LDA+U run on CuAlBr4 (I-4) finished: Hill shear modulus = 10.01 GPa, Hill Young's modulus E_H = 25.10 GPa, C11 = 24.21 GPa, C12 = 8.42 GPa, C13 = 15.81 GPa
SevenNet-l3i5 (machine-learned potential) run on Nb5Fe intermetallic (P4/mmm) finished: Hill shear modulus = 29.11 GPa, Hill Young's modulus E_H = 83.17 GPa, C11 = 246.7 GPa, C12 = 159.7 GPa, C13 = 174.6 GPa, C33 = 236.4 GPa
DFT-PBEsol run on Ga3AlP2Sb2 (Cmm2) finished: Hill shear modulus = 38.22 GPa, Hill Young's modulus E_H = 95.93 GPa, Poisson's ratio (Voigt–Reuss–Hill average) = 0.255, hardness (Vickers, empirical estimate) = 5.771 GPa, longitudinal sound velocity v_l (polycrystalline) = 5.003 km s⁻¹
PET-MAD-S 1.6 (machine-learned potential) run on TiRh4 intermetallic (I4/m) finished: Hill shear modulus = 102.7 GPa, Hill Young's modulus E_H = 265.0 GPa, C11 = 323.2 GPa, C12 = 144.2 GPa, C13 = 166.8 GPa, C33 = 295.2 GPa